According to PW91, the (11-20) facet of GaVC2 (P63mc) (t_film = 6.6 Å) (remark: doubtful: it includes the strain energy of another functional's geometry) has a surface energy of 1.8 J/m².
According to rev-vdW-DF2, a sheet of RuPd4AlI2 (I4/mmm) (1 layer) has a work function of 4.7 eV.
According to PET-OMat-S+D3(BJ) (machine-learned potential), HgZn2Te3 (P3m1) has a shear modulus (Hill average) of 17.45 GPa, a Young's modulus (Hill average) of 46.28 GPa, an elastic constant C11 of 69.95 GPa, an elastic constant C12 of 30.66 GPa, an elastic constant C13 of 29.01 GPa and an elastic constant C33 of 82.14 GPa.
At the r2SCAN+rVV10 level, GeBiSbTe4 (R3m) shows a lattice constant a of 4.296 Å and a lattice constant c of 41.89 Å.
At the DFT-PBEsol level, the neutral point defect Va_O (next to 2 Nb and 1 V) in VNbO4 (P21/c) (periodic cell with 36 atoms) shows a density of states within about 0.4 eV of the Fermi level of 0.455 states/eV per atom, a spin polarisation near the Fermi level of 54.47 %, a net spin moment of the cell of 12.46 μB and a largest spin moment on one atom of 1.331 μB.
At the DFT-PBEsol level, the (1 1 0) facet of rock salt tantalum carbide (Fm-3m) (t_film = 7.9 Å) shows a surface energy of 3.7 J/m². Experimentally, TaC (phase not stated) has a mean surface energy of 1.29 J/m² (1373 K).
According to DFT (LDA), In2GaSb3 (Imm2) has a calculated band gap of 0.0 eV.
At the rSCAN level, the neutral point defect Sn_Te (next to 3 Pb and 3 Sn) in PbCdSnTe3 (P3m1) (24-atom cell, chemical potentials of the pure elements) (remark: doubtful: it includes the strain energy of another functional's geometry) shows a defect formation energy of 1.7 eV.
At the DFT-PBEsol level, niobium diboride (NbB2) (Cmmm) shows a density of states within about 0.4 eV of the Fermi level of 0.322 states/eV per atom, a Drude plasma energy (mean over directions) of 8.509 eV and a resistivity times mean free path, ρλ (mean over directions) of 6.034 10⁻¹⁶ Ω m².
At the DFT-PBEsol level, the neutral point defect Va_Si in ordered Ge1.5Si1.5N4 (R3) (periodic cell with 28 atoms) shows a net spin moment of the cell of 4 μB.
At the DFT-PBE level, Ga5AlP4As2 (P3m1) shows a lattice constant a of 3.948 Å and a lattice constant c of 19.64 Å.
At the DFT-r2SCAN level, a 2D form of MoSeTe (R3m) (number of layers: 2) shows a calculated smallest direct gap of 0.778 eV.
According to DFT-PBE, the (0 1 0) facet of beta-NaFeO2-type zinc germanium nitride (t_film = 9.6 Å) has an electron affinity of 4.3 eV.
At the DFT-PBEsol level, the neutral point defect Va_In (site 3 of 3) in In3Ga2AlAs6 (P3m1) (periodic cell with 36 atoms) (remark: doubtful) shows a net spin moment of the cell of 0.215 μB and a largest spin moment on one atom of 0.031 μB.
At the DFT-PBEsol level, ordered K0.25Rb0.75TaO3 (Cm) (remark: doubtful) shows a mean electron mass of 2.75 electron masses.
According to DFT-PBEsol, Pb4Hf2ZrSnO12 (Amm2) (remark: doubtful) has a hole mass (harmonic mean over directions) of 0.606 m_e.